r2SCAN meta-GGA predicts that the 24 Zn atoms in amorphous oxide with a metal composition of In:Ga:Zn = 3:1:2 (no defects, quench #3) (remark: not checked against measurements; a learned potential made the glass) has a one-sigma scatter of initial-state 1s BE shifts among Zn atoms of 0.35 eV, a lowest Zn 1s core-electron binding energy (CEBE) shift from the site average in the initial-state picture of -0.64 eV and a maximum ΔEB(Zn 1s) (initial-state, relative to the atoms' mean) of 0.74 eV.
r2SCAN meta-GGA gives the 48 Zn atoms in amorphous Ga-Zn-O with Ga:Zn = 1:2 (no defects, quench #2) (remark: not checked against measurements; a learned potential made the glass) a one-sigma scatter of initial-state 1s BE shifts among Zn atoms of 0.25 eV, a lowest Zn 1s core-electron binding energy (CEBE) shift from the site average in the initial-state picture of -0.66 eV and a maximum ΔEB(Zn 1s) (initial-state, relative to the atoms' mean) of 0.73 eV.
r2SCAN meta-GGA gives the 24 Zn atoms in amorphous InGaZnO4 of low density (5.24 g/cm³) (defect-free, quenched sample 5) (remark: not checked against measurements; a learned potential made the glass) a one-sigma scatter of initial-state 1s BE shifts among Zn atoms of 0.37 eV, a lowest Zn 1s core-electron binding energy (CEBE) shift from the site average in the initial-state picture of -0.45 eV and a maximum ΔEB(Zn 1s) (initial-state, relative to the atoms' mean) of 0.96 eV.